| Crystal | Space group | Case | Functional | Remark | Result | observed |
|---|---|---|---|---|---|---|
| Zn6Au6La | #71 | - | DFT (r2SCAN) | - | field gradient's asymmetry (La) 0.09 | - |
| Ta2Bi4O11 | #2 | antisite Ta on the Bi sublattice, most favourable growth environment for this defect, position 2i, (x, y, z) = (0.25, 0.87, 0.02) | r2SCAN with HSE06 band edges | further charges may be stable | formation energy with Fermi level in mid gap 0.64 eV | - |
| FeSeO3F | #14 | - | r2SCAN + spin-orbit coupling | - | orbital moments (spins along c, Fe) 0.016 μB; orbital moments (spins along [1 0 0.11], Fe) 0.016 μB | - |
| ZnAu2Ca8 | #8 | - | DFT (r2SCAN) | - | field gradient Vzz (Au) -7.48 ×10²¹ V/m²; field gradient's asymmetry (Au) 0.73; quadrupole coupling size (Au) 99.0 MHz; highest NQR line (Au) 53.7 MHz | - |
| ordered Ga0.25Al0.75N | #215 | N self-interstitial | r2SCAN with HSE06 band edges | further charges may be stable | transition level above valence band (+3/+2) 0.13 eV | - |
| Au2Ba | #191 | - | DFT (r2SCAN) | - | quadrupole coupling size (Au) 353 MHz; highest NQR line (Au) 176 MHz | - |
| Mn2(SO3)(OH)2 | Pnma | - | r2SCAN + spin-orbit coupling | - | orbital moments (spins along c, Mn) 0.002 μB; orbital moments (spins along b, Mn) 0.002 μB | - |
| In3Au3Sb | #148 | 197Au Mössbauer parameters | DFT (r2SCAN) | - | quadrupole splitting (Au) 0.91 mm/s; field gradient Vzz (Au) 7.88 ×10²¹ V/m²; field gradient's asymmetry (Au) 0.76 | - |
| PtCo2Nb2 | #127 | - | DFT (r2SCAN) | - | best other order less best altermagnet 3.1 meV per magnetic atom | - |
| C14 Co2Nb | #194 | - | DFT (r2SCAN) | - | spin wave stiffness 520 meV Å²; exchange stiffness 20 pJ/m | - |
| AgBa6P | #163 | - | DFT (r2SCAN) | - | spin polarisation at Fermi level 68 % | - |
| Ruddlesden–Popper Ti2Sr3O7 | #139 | at the r2SCAN geometry | G0W0@r2SCAN, plus r2SCAN's shift by spin-orbit coupling | - | calculated band gap 3.65 eV | band gap = 3.2 eV (layered perovskite) |